Simulation summary

Cl6GaY [#225]
functional: PBEsol
calculated minimum vertical band gap: 2.292 eV

Ba2CaO6Ta [#12], under biaxial strain of +1% in the (001) plane
functional: MACE-MPA-0 (machine-learned potential)
strain-induced change in total energy: 1.518 meV atom⁻¹
avg. in-plane stress (+ = tension): 1.522 GPa

La2Hf2O7 [C2/m]
functional: HSE06
calculated minimum vertical band gap: 5.816 eV

Al2Ni3Y [#65]
functional: PET-OMat-S (machine-learned potential)
compression modulus: 122 GPa